According to r²SCAN, Cu16Zn7CoSn8S32 (I-4) has a largest local moment of 2.24 μ_B, a magnetization of 0.00 T and an energy of the lowest non-ferromagnetic order relative to the ferromagnetic state of -1 meV per magnetic atom.

At the r²SCAN level, the (31-2) face of monoclinic Zr₄YN₄ (C2/m) shows a H₂ adsorption energy ΔE_ads in the molecular state from r2SCAN of -0.16 eV.

According to r²SCAN, the (0001) face of trigonal ordered Hf₀.₅Zr₁.₅C (P-3m1) has a vacuum work function of 4.56 eV.

At the r²SCAN+rVV10 level, monoclinic TeS₄O₁₄ (P2₁/c) shows a density ρ of 3.20 g/cc, a ΔE vs. competing phases of -13 meV/atom and a cohesive energy of the solid of 4.09 eV atom⁻¹.

According to HSE06, orthorhombic AlIn₂N₃ (Cmc2₁) has a calculated minimum vertical gap between the valence and conduction bands of 2.06 eV and a calculated band gap in the presence of spin-orbit coupling of 2.06 eV.

At the r²SCAN level, Hf3GaC2 (P63/mmc) shows a density ρ of 11.61 g/cc, a ΔE vs. competing phases of -8 meV/atom, a cohesive energy of the solid of 7.15 eV atom⁻¹ and an electronic density of states at the Fermi level N(EF) of 0.20 per eV per atom.

According to the study of a defect (r²SCAN+rVV10, against HSE06's band edges), a K_Ge center in rhombohedral GeAs₂Se₄ (R-3m) has a defect formation energy for a midgap Fermi level, minimized over the allowed atomic chemical potentials of 0.58 eV and a mid-gap defect formation energy minimised over sites and allowed chemical potentials of 0.58 eV.

According to r²SCAN, NdZnGa3 (I-4m2) (remark: 4f moments left out) has a net spin moment of 0.00 Bohr magnetons per atom.